Simulation summary

PBEsol predicts that Ge substituting for Ga in Y5Cu4Ga [P4/mmm] (1 in 4) has a density of states within about 0.4 eV of the Fermi energy of 0.742 states/eV per atom.
PBEsol predicts that the (100) surface of KBH4 [P42/nmc] (7.0 Å film) has a γ<sub>surf</sub> of 0.24 J m⁻².